Calculated properties

r2SCAN gives Ti₃MoRh₂ (#123) a mean net atomic charge of Ti from Bader analysis of 1.33 e, a mean net atomic charge of Mo from Bader analysis of -1.10 e and a mean net atomic charge of Rh from Bader analysis of -1.44 e.
r2SCAN gives Al₂HfO₅ (#63) a mean net atomic charge of Al from Bader analysis of 2.59 e, a mean net atomic charge of Hf from Bader analysis of 2.69 e and a mean net atomic charge of O from Bader analysis of -1.57 e.
r2SCAN+rVV10 gives LiAg₄Cl₅ (#156) a mean net atomic charge of Li from Bader analysis of 0.90 e, a mean net atomic charge of Ag from Bader analysis of 0.58 e and a mean net atomic charge of Cl from Bader analysis of -0.64 e.
r2SCAN predicts that Ni6AlB3 (Cmc21) has a mean net atomic charge of Ni from Bader analysis of -0.15 e, a mean net atomic charge of Al from Bader analysis of 2.08 e and a mean net atomic charge of B from Bader analysis of -0.40 e.